Calculated properties

- monoclinic As2Se3 (P21/c), interstitial Ti, with the pure elements as reservoirs: r²SCAN+rVV10 with HSE06 band edges (remark: a lower state may be missing; not checked against measurements) E_form (EF at midgap) -1.05 eV, defect charge state q (EF at midgap) 0.00 e
- Al7BN8 (Cm), In on Al's site, an ordered alloy, on the 4b site with 4 N neighbours at a mean 1.90 Å: r²SCAN with HSE06 band edges (remark: the carriers may be the host's own; a charge may not be stable) ZPL position for hole capture by a center of charge -1 4.76 eV, dFC (hole capture, initial charge state -1) 1.16 eV, average phonon energy ⟨ħω⟩ for hole trapping at a defect of charge -1 78 meV, lower limit of the Huang-Rhys parameter for hole capture at q = -1 14.9, classical barrier for nonradiative hole capture in charge state -1 2.78 eV, emission FWHM at 300 K for hole capture in charge state -1 0.75 eV
- perovskite LaScO3, (110) film at 0% biaxial strain, space group P-1: DD-PBE0 on r²SCAN+rVV10 geometries (remark: not checked against measurements) calculated E_gap 6.0 eV
- single Rh adatom at an A-type step on Rh(111): r²SCAN+rVV10 (remark: the slab's magnetism may be an artefact) E_step − E_terrace (adatom at the lower step edge) -1.213 eV
- polar orthorhombic (Pca21) HfO2 with La on 6.25% of the cation sites and compensating vacancies on 1.56% of the O sites, stress-free, one quasi-random Hf30La2O63 cell, single domain, axis 1 the long one and 3 along the polarization as counted from fluorite: PBEsol (remark: not checked against measurements) e33 -1.40 C/m2, e31 -1.57 C/m2, e32 -1.46 C/m2, e15 -0.28 C/m2, e24 0.61 C/m2
- CH3C(CH3)OH adsorbed on Mo(110): r²SCAN+rVV10//rev-vdW-DF2 (remark: the same calculation in rev-vdW-DF2 missed its lab check) ΔEf (vs. CH4(g), H2O(g), H2(g)) 1.73 eV
- alpha-quartz SiO2 (P3221), Os on Si's site, net spin 2 μB at charge +2 and 1 μB at charge +1: HSE06 (remark: the spin is unsure; such barriers missed their lab check, and real ones can be far lower) classical thermal barrier for hole capture from the 1D configuration-coordinate model, starting charge state +1 0.03 eV, Marcus barrier for hole capture in charge state +1 0.03 eV
- amorphous In-Ga-Zn oxide (In:Ga:Zn = 2:1:2), Ga atom (bonded to 5 O; to 4 O without the defect; 2.46 Å from the defect) at interstitial H (charge +1; as a hydroxyl; nearest metals Ga at 2.3 Å, Zn at 2.4 Å, Ga at 2.5 Å, Ga at 2.9 Å and In at 3.3 Å): HSE06 on r²SCAN geometries (remark: such values missed their lab check; a learned potential made the glass; includes a lasting rearrangement of the glass) ⁷¹Ga quadrupole coupling constant (C_Q) 8.5 MHz
- rhombohedral indium gallium zinc oxide (R3m, rhombohedral), Mn replacing Zn: DD-RSH-CAM (remark: less sure for a partly filled d or f shell; the host's gap may be too wide; this method missed its lab check) ε(2+/3+) − Ev 0.59 eV, Ec − ε(2+/3+) 3.88 eV, ε(1+/2+) − Ev 0.96 eV, Ec − ε(1+/2+) 3.51 eV, ε(0/1+) − Ev 2.70 eV, Ec − ε(0/1+) 1.76 eV
- adsorbed RuF on Ru(0001) with preadsorbed I at 5.9 atoms/nm², 1.02 nm² cell: rev-vdW-DF2 shortest bond from adsorbate Ru to surface Ru 2.60 Å, shortest F–Ru bond length between adsorbate and surface 2.14 Å, Ru–F bond distance in the adsorbate 2.07 Å
- Si(100)-(2×1), with one OH and one H on each dimer, and every OH on the same side of the row, C atom (in C6H10; bonded to 3 H and C; one of 2 alike) of reacted 3-hexyne (inserted into a surface Si-Si bond), coverage 0.85 per nm²: r²SCAN ΔSCF on r²SCAN+rVV10 geometries (remark: other products may be lower) C 1s XPS binding energy referred to the vacuum level of the surface before adsorption and calibrated to a single measured peak 289.41 eV
- tetragonal Zr9Pt11 (I4/m, tetragonal), r2SCAN structure: r²SCAN + Boltzmann transport with a constant relaxation time (remark: this method missed its lab check on Hall coefficients for a constant mean free path; the mean Hall coefficient's sign depends on the scattering that is assumed) weak-field ordinary Hall coefficient at 295 K with the magnetic field along the a axis -1.89 ×10⁻¹⁰ m³/C, RH (ordinary, B → 0, B ∥ c, T = 295 K, negative if electron-like) 3.45 ×10⁻¹⁰ m³/C, orientationally averaged weak-field ordinary Hall coefficient at 295 K -0.112 ×10⁻¹⁰ m³/C
- clean α-Al2O3(0001) surface, ordered monolayer of the phosphonic acid C11H25O3P (R-PO(OH)2 → RPO3H* + H*, R = undecyl, H* on a surface anion), 2.56 molecules per nm², 1 per cell: optB88-vdW on rev-vdW-DF2 geometries (remark: not checked against measurements; protons moved, so the layer isn't quite the equation's product; includes a rearrangement of the surface) reaction energy per molecule relative to the uncoated surface and gas-phase molecules (negative = favorable) -5.51 eV
- Ca-doped Sr2TiO4 (Ruddlesden-Popper phase, 4 Sr replaced per 4 formula units), lowest arrangement found, stress-free, space group P-421m, the ideal Ruddlesden-Popper cell's axes a ≤ b: PBEsol on r²SCAN+rVV10 geometries (remark: not checked against measurements) mean Born dynamical charge of titanium in the a direction 6.95 e, mean Born effective charge Z*bb of Ti 6.95 e, mean Ti Born charge Z* parallel to the c axis 5.21 e, mean Born dynamical charge of oxygen in the a direction -2.91 e, mean Born effective charge Z*bb of O -2.91 e, mean O Born charge Z* parallel to the c axis -2.64 e
- wurtzite-structure AlN with 29.2% of its cation sites occupied by Sc, stress-free, one quasi-random Al34Sc14N48 cell: r2SCAN (remark: the same calculation in r2SCAN+rVV10 missed its lab check) kt^2 16.2 %
- clean Si-terminated Ge(001)-(2×1), reaction PH3(g) → PH2* + H* (dissociative adsorption) at the two atoms of one dimer (bare Si and bare Si), 2.56 nm² cell: r²SCAN+rVV10 (remark: this method missed its lab check on barriers) Ea (relative to the adsorbed state) 0.65 eV, ΔETS with reactants at infinite separation as reference -0.62 eV, activation energy for the back reaction 1.79 eV